Computed values

formula, space group, case, method, electronic density of states near the Fermi level (within about 0.4 eV) [states/eV per atom]
InPd4Y5, #123, "calcium substitutional on yttrium (Ca_{Y}) (14-fold site), 1 in 20", r2SCAN, 0.580